rhombohedral Bi2Te3 in #166; the RPA on parting layers (on PBEsol's orbitals, with r2SCAN+D4's spacing and relaxation); exfoliation energy per unit area at the RPA level: 19.5 meV/Å²